Simulation summary

Formula  System  Theory  Remark  Result
low-density a-InGaZnO4 model with ρ = 4.75 g·cm⁻³  Ga atom (neighbours O at 1.85, 1.86, 2.02 and 2.09 Å; H at 1.72 Å; nearest metal Zn at 2.91 Å; 1.72 Å from the defect) at interstitial H (charge -1; as H on metal; nearest metals Ga at 1.7 Å, Zn at 1.7 Å, Zn at 3.4 Å, In at 3.6 Å and Zn at 3.6 Å)  LAK on r²SCAN geometries  such values missed their lab check; a learned potential made the glass; usually not the lowest form at this charge  quadrupole coupling C_Q of ⁷¹Ga -29.4 MHz; field-gradient asymmetry η 0.25
amorphous Ga2O3  Ga atom (bonded to 6 O; to 5 O without the defect; 3.77 Å from the defect) at an O vacancy holding one H (charge +1; as H on metal; the missing O was bonded to 3 Ga; nearest metals Ga at 1.9 Å, Ga at 2.2 Å, Ga at 2.3 Å, Ga at 3.3 Å and Ga at 3.7 Å)  HSE06 on r²SCAN geometries  such values missed their lab check; a learned potential made the glass  quadrupole coupling C_Q of ⁷¹Ga 28.9 MHz
amorphous indium gallium oxide with an atomic In:Ga ratio of 1:2  Ga atom (neighbours O at 1.80, 1.83, 1.87 and 1.92 Å; nearest metal Ga at 2.93 Å; 1.91 Å from the defect) at an O vacancy (charge +2; the missing O was bonded to 1 In and 2 Ga; nearest metals Ga at 1.7 Å, Ga at 1.9 Å, In at 2.2 Å, In at 3.2 Å and Ga at 3.5 Å)  HSE06 on r²SCAN geometries  such values missed their lab check; a learned potential made the glass  quadrupole coupling C_Q of ⁷¹Ga -18.4 MHz; field-gradient asymmetry η 0.82
amorphous indium gallium oxide with an atomic In:Ga ratio of 1:1  Ga atom (with a share of the trapped electrons; neighbours O at 1.88, 1.91 and 1.95 Å; nearest metal Ga at 2.56 Å; 1.7 Å from the defect) at an O vacancy (charge 0; the missing O was bonded to 1 In and 2 Ga; nearest metals Ga at 1.7 Å, Ga at 1.7 Å, In at 2.5 Å, In at 2.9 Å and Ga at 3.2 Å)  HSE06 on r²SCAN geometries  such values missed their lab check; a learned potential made the glass  quadrupole coupling C_Q of ⁷¹Ga 19.6 MHz; field-gradient asymmetry η 0.75
a-In–Ga–Zn–O with cation ratio In:Ga:Zn = 1:3:2  Ga atom (bonded to 5 O; 3.94 Å from the defect) at an O vacancy holding one H (charge -1; as H on metal; the missing O was bonded to 2 In, 1 Ga and 1 Zn; nearest metals Ga at 1.8 Å, In at 1.9 Å, Zn at 2.6 Å, In at 3.0 Å and Ga at 3.6 Å)  LAK on r²SCAN geometries  such values missed their lab check; a learned potential made the glass; it may ionize in a larger cell; metals trap two of the electrons, and in HSE06 such forms are almost never as stable as charge +1  quadrupole coupling C_Q of ⁷¹Ga 10.3 MHz
amorphous In-Ga-Zn oxide (In:Ga:Zn = 2:2:1)  Ga atom (bonded to 4 O at 1.81 to 1.88 Å) (the higher in coupling of 2 such), defect-free, quenched sample 6  r²SCAN with semicore states  such values missed their lab check; a learned potential made the glass; the sign means little, as η is near 1  quadrupole coupling C_Q of ⁷¹Ga -14.9 MHz
a-In–Ga–Zn–O with cation ratio In:Ga:Zn = 1:4:1  Ga atom (neighbours O at 1.89, 1.91, 1.92, 1.94 and 2.20 Å; nearest metal Ga at 3.00 Å; 2.07 Å from the defect) at an O vacancy (charge +2; the missing O was bonded to 1 In and 2 Ga; nearest metals Ga at 2.1 Å, Ga at 2.3 Å, Ga at 2.5 Å, In at 2.9 Å and Ga at 2.9 Å)  HSE06 on r²SCAN geometries  such values missed their lab check; a learned potential made the glass  quadrupole coupling C_Q of ⁷¹Ga 19.1 MHz; field-gradient asymmetry η 0.81
amorphous indium gallium oxide with an atomic In:Ga ratio of 1:5  Ga atom (bonded to 4 O at 1.86 to 1.91 Å), defect-free, quenched sample 1  HSE06 on r²SCAN geometries  such values missed their lab check; a learned potential made the glass  quadrupole coupling C_Q of ⁷¹Ga 12.7 MHz
amorphous gallium zinc oxide with an atomic Ga:Zn ratio of 2:1  Ga atom (bonded to 4 O at 1.82 to 1.86 Å) (the lower in coupling of 2 such), defect-free, quenched sample 1  r²SCAN with semicore states  such values missed their lab check; a learned potential made the glass  quadrupole coupling C_Q of ⁷¹Ga -6.6 MHz
amorphous gallium zinc oxide with an atomic Ga:Zn ratio of 5:1  Ga atom (bonded to 4 O; 3.81 Å from the defect) at interstitial H (charge -1; as a hydroxyl; nearest metals Ga at 2.6 Å, Zn at 2.7 Å, Ga at 3.1 Å, Ga at 3.2 Å and Ga at 3.3 Å)  r²SCAN  such values missed their lab check; a learned potential made the glass; metals trap two of the electrons, and in HSE06 such forms are almost never as stable as charge +1; includes a lasting rearrangement of the glass  quadrupole coupling C_Q of ⁷¹Ga 14.5 MHz; field-gradient asymmetry η 0.89